titanium-doped ZrO$_2$ in the polar Pca2_1 phase, Ti on 6.25% of cation sites, (001)-oriented film at +1% biaxial strain, single Zr$_{30}$Ti$_2$O$_{64}$ special quasirandom structure | r²SCAN+rVV10 | mean Born charge of titanium: 5.33 e | mean Born charge of zirconium: 5.39 e | mean Born charge of oxygen: -2.69 e